Simulation summary

tetragonal Ca₂Ge₄MgZn₃ in P4̄m2, No. 115 was studied in DFT (r2SCAN), where its K_0 equals 65 GPa.